Formula	System	Theory	Remark	Result
the aqueous cleavage of the Si-O bond of Si(CH3)3-OSiH3 (a cluster model of a low-k organosilicate) by HCl	3 further explicit waters, etchant at 1 mol/L, its parts already together, direct path with no adduct	r2SCAN-D4/SMD//B3LYP-D4	this method missed its lab check; the change with temperature is unreliable	log10 of the Eyring rate per bond in s⁻¹ (80 °C, 1 mol/L of preassociated etchant) -3.2
SnFCl2⁺ + Cl dissociation pathway of isolated SnFCl3⁺	-	ωB97M-V//ωB97X-D3(BJ)	not checked against measurements	dissociation energy at 0 K 1.03 eV
an extra Na atom in amorphous SrTiO3	charge +1, mean over cells	DD-PBE0 on r2SCAN geometries	not checked against measurements; a learned potential made the glass	barrier to migrate 10 Å from its lowest site 1.52 eV
Ga replacing Al at the 180° (10-10) DW in wurtzite-phase AlN	zigzag inversion domain boundary (IDB*), charge state q = 0, one defect per 185 Å² of wall	r2SCAN+rVV10	not checked against measurements	binding energy to the wall (positive if they attract) 0.001 eV; size of its energy difference between the two domains 0.000 eV
interstitial B at the Σ11 symmetric tilt grain boundary (113)[1-10] in NiSi2 with the fluorite (CaF2) structure	solute concentration at the boundary of 1 atom/0.72 nm²	r2SCAN meta-GGA	not checked against measurements	Rice-Wang change in the work of separation per solute atom (negative if embrittling) (solute at its most stable site on either fracture surface) 0.06 eV; change in the work of separation per area (solute at its most stable site on either fracture surface) 0.01 J/m²; free-surface segregation energy from an interstitial site in bulk NiSi2 (negative if bound) (solute at its most stable site on either fracture surface) -3.13 eV
Ir(111) with one fcc-bound O atom per four top-layer Ir atoms (2×2 periodicity)	C atom (bonded to O and Ir of the surface) of reacted CF (split into CO (with O from the slab, on Ir) and F (on Ir)), θ = 0.98 nm⁻²	PBEsol ΔSCF on r2SCAN+rVV10 geometries	its lab check passed, but had no case like this; other products may be lower	core-level C 1s binding energy (from the Fermi level, calibrated to one measured line) 286.04 eV
Ti3AlC(001)/monoclinic HfO2(001)/Ti3AlC(001)	Al atom (bonded to 8 Ti at 2.69 to 2.86 Å and 1 Hf at 3.00 Å; in the electrode's outer plane) in a stack	PBEsol ΔSCF on r2SCAN geometries	atoms' shifts narrowly missed their lab check; one small model of the interface; the stack's own moments are left out	core-level Al 2p binding energy (from the Fermi level, calibrated to one measured line) 71.92 eV
cyclo[CH(SiH)CHCHCHCH]* → cyclo[CH(Si)CHCHCHCH]* + H* on Si-terminated IrSi(011) (b < a < c)	-	harmonic transition-state theory on optB88-vdW//rev-vdW-DF2	the same calculation in rev-vdW-DF2 missed its lab check on barriers	log10 of the forward rate constant in s⁻¹ (200 °C) 10.8; log10 of the forward rate constant in s⁻¹ (300 °C) 11.3; log10 of the forward rate constant in s⁻¹ (400 °C) 11.6; log10 of the backward rate constant in s⁻¹ (300 °C, per site at unit coverages) 12.2
bare Mo(110) surface	reaction MoOCl4 → MoCl4* + O* at a full inhibitor layer of 3-hexyne (bound by hexyne → C6H9* + ½ H2; 3.3 per nm²), 1.54 nm² supercell, gas pressure 10 Pa	transition-state theory on r2SCAN+rVV10	not checked against measurements; from a constrained structure, not a true saddle; the adsorbed precursor is ionized, so this holds only at about one per cell; the product can fall back, so it assumes a further step that takes 1 s; with estimated vibrations	log10 of the net rate per site in s⁻¹, ignoring competing reactions (250 °C) 4.2; log10 of the net rate per site in s⁻¹, ignoring competing reactions (400 °C) 3.9; log10 of the net rate per site in s⁻¹, ignoring competing reactions (550 °C) 2.0
amorphous InGaZnO4 of low density (4.75 g/cm³)	In atom (with a share of the trapped electrons; neighbours O at 2.15, 2.25, 2.50 and 2.52 Å; nearest metal Zn at 2.70 Å; 2.47 Å from the defect) at an O vacancy holding one H (charge -1; as H on metal; the missing O was bonded to 1 In, 1 Ga and 1 Zn; nearest metals Zn at 1.6 Å, Ga at 2.0 Å, In at 2.5 Å, Ga at 3.2 Å and Zn at 3.7 Å)	HSE06 on r2SCAN geometries	such values missed their lab check, which had only other elements; a learned potential made the glass; metals trap two of the electrons, and in HSE06 such forms are almost never as stable as charge +1	quadrupole coupling C_Q of ¹¹⁵In 301 MHz; field-gradient asymmetry η 0.85
rutile TiO2 with 2 Al for Ti and 1 O vacancy in 8 formula units	lowest arrangement found, (110) film at -1% biaxial strain, space group Cm, the ideal rutile cell's axes a ≤ b, single domain at 0 K and fixed strain	DFT (PBEsol)	the same calculation in r2SCAN+rVV10 missed its lab check; the cell is polar, so this may be a frozen ferroelectric's response; undoped rutile TiO2 comes out much too soft	permittivity between fields of ±1 MV/cm (normal to the film) 25.6; polarization induced by 1 MV/cm (normal to the film, in the stiffer sense) 2.11 μC/cm²; energy density stored at 1 MV/cm (normal to the film, in the stiffer sense) 1.04 J/cm³
Ru/o-Hf0.5Zr0.5O2/Ru stack in short circuit ((111)-oriented Pca2_1 film, (0001)-oriented metal)	6 cation planes thick, ordered alloy, hcp Ru strained to fit the film, abrupt single-domain model, polarization counted from cubic fluorite, with La in place of all the outermost cations and 1/2 O removed for each outermost cation at its top interface, polarized away from the top interface	RPBE on r2SCAN+rVV10 geometries	not checked against measurements	shift of the top interface's electron barrier from the stoichiometric interface's 0.63 eV